Task: estimate the rev-vdW-DF2 result for the band of the bend of OH bonded to Ga and W (mixed with the symmetric Ga-O stretch of OH bonded to Ga and W; the 2nd highest in wavenumber of 3 such; one mode per cell) at the reacting site after the step O-WF5* + H2O → O-WF4(OH)* + HF (earlier: WF6 binds at O-H and loses F as HF) on amorphous InGaZnO4 with 6.9 OH per nm² (1.2 nm² cell) (remark: not checked against measurements; one small patch, and a learned potential made the glass; the product may have lower forms).
Answer: surface-normal component of the infrared intensity per cell 3.8 km/mol

Task: estimate the CCSD(T)//ωB97X-D3(BJ) result for the ligand-exchange pathway from TaBr5 + GeH4 to TaHBr4 + GeH3Br in the gas phase (remark: not checked against measurements).
Answer: Δ_rH(298 K) 43.8 kJ/mol

Task: estimate the hybrid DFT (HSE06) result for chromium substituting for aluminum in YAG (Al5O12Y3) (Ia-3d) (at the 16a Wyckoff position with 6 O nearest neighbours, average distance 1.92 Å) (remark: a charge may not be stable; this method missed its lab check).
Answer: most positive stable charge 2 e

Q: What does ωB97M-V//ωB97X-D3(BJ) give for the gas-phase dissociation WCl4(OiPr)2⁺ → WCl3(OiPr)2⁺ + Cl (remark: not checked against measurements; the ion is at best metastable)?
A: The E_diss at 0 K is 0.57 eV.